Calculated properties

Cu_Ni at the Σ3 (111)[1-10] STGB in fluorite-structured NiSi2, solute swapped for a Ni atom 2.1 Å from the plane of the boundary, one per 0.88 nm² of boundary area; r2SCAN (remark: not checked against measurements); segregation energy relative to a substitutional site in bulk NiSi2 (negative = favorable segregation) -0.77 eV
Ru substituting for Ni at the coincidence interface of Si-terminated NiSi2(111) with O-terminated α-quartz SiO2(0001), substituting for Ni 1.3 Å from the interface plane, one solute atom per 0.88 nm², matched at 7:4 surface cells, rotated by 19.1°, SiO2 strained by 2.4% and 2.4%; r2SCAN (remark: not checked against measurements; an idealized interface, with no sites tried inside the SiO2; the partner has distorted); segregation energy relative to a substitutional site in bulk NiSi2 (negative = favorable segregation) 0.09 eV
Al substituting for Si at the coincidence interface of Si-terminated NiSi2(111) with Si-terminated 3C-SiC(111), substituting for Si 2.6 Å from the interface plane, one solute atom per 1.13 nm², matched at 9:13 surface cells, rotated by 13.9°, SiC strained by 2.9% and 2.9%; r2SCAN (remark: not checked against measurements; an idealized interface, with no sites tried inside the SiC); segregation energy relative to a substitutional site in bulk NiSi2 (negative = favorable segregation) 0.33 eV
Cu on the Ni sublattice at the coincidence-matched interface of Si-terminated NiSi2(111) and Ti-terminated TiN(111), areal solute density 1/0.88 nm⁻², commensurate 7:12 surface cells, θ = 10.9°, ε(TiN) = -2.8%, -2.8%; RPBE (remark: not checked against measurements; an idealized interface, with no sites tried inside the TiN); lowest segregation energy, referenced to a substitutional site in bulk NiSi2 (negative values favour segregation) -0.60 eV